First-principles data

| Formula | System | Method | Remark | Segregation energy at the preferred site with respect to the substitutional position in bulk Cu (negative = exothermic) [eV] |
|---|---|---|---|---|
| Co at the Σ13 (320)[001] symmetric tilt grain boundary in fcc Cu | solute coverage of one atom per 0.69 nm² | RPBE | the same calculation in r2SCAN missed its lab check | 0.12 |